Simulation summary

| Formula | Space group | Case | Functional | E_vac − E_F [eV] |
|---|---|---|---|---|
| Ag1 Sr1 Te3 V1 | P21/m | (010) surface, 4.2 Å film | PBEsol | 4.22 |